First-principles data

Sr2Au (space group I4/mmm, tetragonal); DFT (PBEsol); volume: 34.2 Å³/atom
Mg5TiGa2 (space group C222, orthorhombic); HSE06 hybrid DFT; calculated band gap: 0.00 eV
Cu2CdSiS2Se2 (space group Fmm2, orthorhombic); DFT (PBEsol); volume: 20.2 Å³/atom
CaLaS2 (space group P4/mmm, tetragonal); DFT-LDA; volume: 23.0 Å³/atom
IrPt2Al3 (space group Cmmm); DFT (PBEsol); density of states within about 0.2 eV of the Fermi level: 0.340 states/eV per atom; Drude plasma energy (mean over directions): 6.440 eV; resistivity times mean free path, ρλ (mean over directions): 10.15 10⁻¹⁶ Ω m²
ordered CdSe0.5Te0.5 (space group R3m, rhombohedral); HSE06 hybrid DFT; calculated band gap: 1.04 eV
Zr3PtRh2Zn3 (space group P-62m, hexagonal); DFT (PBEsol); phonon-limited resistivity at 300 K: 75.9 μΩ cm
Si2CSn (space group Fmm2, orthorhombic), ε_biax = +3% in the (010) plane; PET-OMAD-S (machine-learned potential); lowest optical phonon at the zone centre (negative if imaginary): 143.7 cm⁻¹
Ni7Ge (space group Fm-3m); HSE12; density of states within about 0.2 eV of the Fermi level: 0.371 states/eV per atom; spin polarisation near the Fermi level: -45.16 %; largest spin moment on one atom: 0.940 μB
AgInSiSe4 (space group I-4); r2SCAN meta-GGA (remark: without LO-TO splitting); top optical phonon: 409 cm-1
RbBa2TaO5 (space group Immm, orthorhombic), ε_biax = +1.6% in the (010) plane; SevenNet-l3i5+D3(BJ) (machine-learned potential); volume: 18.4 Å³/atom
CaLiYIn (space group F-43m, cubic), at the lattice parameters of CaLiScIn; BEEF-vdW (remark: without LO-TO splitting); top optical phonon: 218 cm-1
V3C2N (space group Immm); HISS (remark: without LO-TO splitting); top optical phonon: 728 cm-1
Au4H4SeS3 (space group Cm), -1.6% biaxial strain in the (100) plane; HSE06+D3(BJ); calculated smallest direct gap: 2.200 eV
PdAuAgIn (space group I-4m2, tetragonal), under biaxial strain of -3.6% in the (100) plane, other dimensions fixed; HSE06 hybrid DFT; lowest optical phonon at the zone centre (negative if imaginary): 109.7 cm⁻¹
Lu2CrO6 (space group I-42m, tetragonal), +3% shear, axes [110] and [001]; HSE06 hybrid DFT; calculated band gap: 3.55 eV